DFT results

With HSE06-D3(BJ)//r2SCAN+rVV10, we obtain for the reaction Hf(acac)4* → Hf vacancy + Hf(acac)4(g) at a top Hf atom (originally bonded to 6 F) on HfF4 in amorphous form (surface unit cell of 1.39 nm²) (remark: not checked against measurements; a state may be metastable; crowded by its periodic images; includes a rearrangement of the surface; one site of one small amorphous model) an etch product desorption energy of 2.92 eV.

With HSE06-D3(BJ)//r2SCAN+rVV10, we obtain for the reaction Hf(hfac)2* + 2 Cl* → Hf vacancy + HfCl2(hfac)2(g) at a top Hf atom (originally bonded to 4 O and 3 Cl) on m-HfO2(-111) chlorinated to 9.2 Cl per nm² (surface unit cell of 1.31 nm²) (remark: not checked against measurements; includes the strain of a crowded layer; may include a rearrangement of the surface) an etch product desorption energy of 2.01 eV.

Calculations on the reaction Zn(CO)2* + 2 F* → Zn vacancy + ZnF2(CO)2(g) at a top Zn atom (originally bonded to 5 F) on (110) surface of ZnF2 (surface unit cell of 1.65 nm²) with RPBE//r2SCAN+rVV10 (remark: not checked against measurements; a state may be metastable) yield an etch product desorption energy of 1.02 eV.

Calculations on the reaction Al* + 3 F* → AlF3(g) at the added Al atom (originally bonded to 5 F) on α-AlF3(01-12) with one extra AlF3 formula unit (surface unit cell of 1.92 nm²) with r2SCAN+rVV10 (remark: not checked against measurements) yield an etch product desorption energy of 3.51 eV.

With rev-vdW-DF2//r2SCAN+rVV10, we obtain for the reaction Sr* + 2 F* → Sr vacancy + SrF2(g) at a top Sr atom (originally bonded to 7 F) on (111) surface of SrF2 (surface unit cell of 1.29 nm²) (remark: not checked against measurements) an etch product desorption energy of 6.22 eV.

Calculations on the reaction In(PMe3)* + 3 F* → In vacancy + InF3(PMe3)(g) at a top In atom (originally bonded to 3 O and 3 F) on fluorinated bixbyite In2O3(111), with 3.4 F per nm² (1.78 nm² cell) with ωB97M-V//r2SCAN+rVV10 (remark: not checked against measurements; a state may be metastable) yield an etch product desorption energy of 6.37 eV.

With r2SCAN+rVV10, we obtain for the reaction La(THF)* + 3 F* → La vacancy + LaF3(THF)(g) at a top La atom (originally bonded to 9 F) on (0001) surface of LaF3 (surface unit cell of 1.33 nm²) (remark: not checked against measurements) an etch product desorption energy of 6.23 eV.

Calculations on the reaction Zr(HCOO)3* + F* → Zr vacancy + ZrF(HCOO)3(g) at a top Zr atom (originally bonded to 6 F) on β-ZrF4(100) (1.54 nm² cell) with HSE06-D3(BJ)//r2SCAN+rVV10 (remark: not checked against measurements) yield an etch product desorption energy of 4.55 eV.